{"compound": "Zr8Se3S", "space_group": "Imm2", "method": "PET-OMAD-S (machine-learned potential)", "E_form [eV per atom]": -1.00}